First-principles data

Compound	Symmetry	System	Functional	Result
Ru2O5	No. 15	-	PBE0	theoretical band-gap energy 1.81 eV
Cs2ZnF4	No. 63	-	DFT-r2SCAN	mean atomic volume 23.9 A^3/atom
GaCrVO4	No. 74	-	PBE+U	mean atomic volume 10.8 A^3/atom
orthorhombic Fe3B	Pnma	double counting: fixed, kelvin: 600	PBEsol+DMFT at 600 K with a fixed double counting	proportion of states on the magnetic ions at the poorer edge of the DMFT band gap, defined as 0 if the gap is absent or set by a broad band 0.0 %
ZrICl	C2/m	-	evGW0 from PBE	smallest direct gap from eigenvalue self-consistent GW0 1.09 eV
Er2Cr4O15	No. 147	-	r2SCAN+U	density 3.69 g/cm^3
SrMn2AsF3	No. 119	-	DFT-r2SCAN	density 4.73 g/cm^3; E_coh 4.45 eV per atom
La2Cu2O5	No. 13	-	DFT-r2SCAN	theoretical band-gap energy 0.34 eV
CsCuCd2Se3	No. 131	-	r2SCAN+rVV10	enthalpy of formation -0.75 eV per atom
Ru3Sn4As3	No. 229	-	DFT-r2SCAN	total magnetic moment per atom 0.00 μB/atom
CePd4Al4	No. 129	-	DFT-r2SCAN	density 7.29 g/cm^3; energy relative to competing phases 2 meV atom⁻¹; E_coh 4.75 eV per atom; D(EF) 0.52 per eV per atom
RaAl2Te4	No. 66	-	r2SCAN+rVV10	mean atomic volume 36.7 A^3/atom
Na3RhH6	P21/c	-	DFT-r2SCAN	density 2.78 g/cm^3; energy relative to competing phases 21 meV atom⁻¹; E_coh 2.66 eV per atom
Mg2FeO4	No. 141	-	r2SCAN+U	mean atomic volume 10.4 A^3/atom
Ni2TiTcO6	No. 148	transition: Néel	PBE linear response, mean field	linear-response MFA antiferromagnetic transition temperature T_N 825 K
Cr3ReB4	No. 44	-	DFT-PBE	total magnetic moment per atom 0.00 μB/atom